{"compound": "CaYAgGe", "space_group": "C2/m", "system": "(100) surface, 11.0 Å film", "method": "PBE", "surface energy [J/m2]": 0.62}